Computed values

[transition-state theory on rev-vdW-DF2//r2SCAN+rVV10 (no better than guessing on published processes)] clean Ru(0001) vs. amorphous SiO2 with 4.1 OH/nm², initial uptake of tricarbonyl(trimethylenemethane)ruthenium after the inhibitor 3-hexyne (100 Pa; a layer with a one-molecule gap in each cell wherever it stays), at 10 Pa precursor (remark: this method missed its lab check on sticking probabilities; first steps on ideal surfaces, not a film's selectivity; one patch of a glass that a learned potential made; the limits are for a further step that takes 1 s or no time; the reference surface relaxed to a lower form; the slab has a lower form; this approach missed its lab check on selectivity; uptake on Ru(0001) is rough): lower limit of log10 of the uptake-rate ratio Ru(0001)/SiO2 at 250 °C = -5.7, lower limit of log10 of the uptake-rate ratio Ru(0001)/SiO2 at 350 °C = -4.7, upper bound of log_10(r_Ru(0001)/r_SiO2), r = uptake rate, at 250 °C = -3.4, upper bound of log_10(r_Ru(0001)/r_SiO2), r = uptake rate, at 350 °C = -0.7